Calculations on the recoil ejection of Hf from the surface of bare monoclinic HfO2(-111) (kick 50° from the outward normal at a random open azimuth to the Hf atom, which has 6 Hf-O bonds to the surface and lies 0.91 Å below the highest atom, 1.31 nm² cell at 0 K, one trajectory after a recoil of 37.87 eV, the departing fragment being the kicked atoms with any ligands that hung on them, less any that have broken away) with r2SCAN molecular dynamics yield a force pulling the departing fragment back (at 12.81 fs) of 3.63 eV/Å, a force pulling the departing fragment back (at 25.45 fs) of 3.28 eV/Å, a force pulling the departing fragment back (at 39.56 fs) of 4.90 eV/Å, a force pulling the departing fragment back (at 55.5 fs) of 4.12 eV/Å, a force pulling the departing fragment back (at 73.73 fs) of 0.48 eV/Å and a force pulling the departing fragment back (at 91.53 fs) of 3.08 eV/Å.
With r2SCAN+rVV10, we obtain for the band of the bend of OH bonded to Si (mixed with the Si-O stretch of OH bonded to Si; motion of the slab's own bonds; 2 modes per cell) at the reacting site after the step O-HfI3* + H → O-HfI2* + HI (earlier: HfI4 binds at O-H and loses I as HI) on (101) surface of α-cristobalite SiO2 with 4.9 Q³ silanols/nm² (supercell cross-section 1.6 nm²) (remark: such values missed their lab check in r2SCAN+rVV10; the product may have lower forms) a harmonic wavenumber of the band's lowest mode of 915 cm-1 and a harmonic wavenumber of the band's highest mode of 924 cm-1.